LiCd2InS4 in Cm by r2SCAN+rVV10 → ΔE$_{f}$ -0.9 eV per atom
chalcopyrite CuBSe$_{2}$ in I$\bar{4}$2d, tetragonal by HSE06 → calculated direct gap E$_{g}$^dir 2.39 eV, calculated fundamental gap including spin–orbit effects 2.35 eV
Nb$_{5}$Sb$_{4}$ in I4/m, tetragonal by GGA-PBEsol → ΔE$_{f}$ -0.3 eV per atom
V5Al2C3 in R-3m by isotropic Eliashberg theory in r2SCAN → superconducting transition temperature from isotropic Eliashberg theory 0.0 K